Compound, Case, Functional, Remark, n_1/n_tot (layers numbered from the bottom) at electron doping n_tot = 1×10¹³ cm⁻², n_2/n_tot (layers numbered from the bottom) at electron doping n_tot = 1×10¹³ cm⁻², n_3/n_tot (layers numbered from the bottom) at electron doping n_tot = 1×10¹³ cm⁻², n_1/n_tot (layers numbered from the bottom) at electron doping n_tot = 3×10¹³ cm⁻², n_2/n_tot (layers numbered from the bottom) at electron doping n_tot = 3×10¹³ cm⁻², n_3/n_tot (layers numbered from the bottom) at electron doping n_tot = 3×10¹³ cm⁻²
few-layer MoSe₂ (N = 3) with an AbA-BcB-CaC stacking pattern, "sites lettered from the bottom, anions in capitals, doped by two symmetric gates, carriers at 300 K, atoms held fixed", rev-vdW-DF2 with spin-orbit coupling, not checked against measurements, 0.37, 0.44, 0.18, 0.37, 0.41, 0.22
3-layer WS₂ with AbA CaC AbA stacking, "sites lettered from the bottom, anions in capitals, doped by two symmetric gates, carriers at 300 K, atoms held fixed", DFT (LDA), not checked against measurements, 0.24, 0.53, 0.24, 0.26, 0.48, 0.26